Q: What does HSE06 on r²SCAN geometries give for an O atom (bonded to 2 In and 1 Ga; to 3 In and 1 Ga without the defect; 3.72 Å from the defect) at an O vacancy holding two H (charge +2; as one H on metal and a hydroxyl; the missing O was bonded to 1 In, 1 Ga and 2 Zn; nearest metals Ga at 1.8 Å, Zn at 2.1 Å, In at 2.3 Å, Zn at 2.5 Å and Zn at 3.3 Å) in melt-quenched amorphous InGaZnO$_4$ (quench rate 270 K/ps) (remark: such values missed their lab check; a learned potential made the glass)?
A: The quadrupole coupling C_Q of ¹⁷O is 4.33 MHz.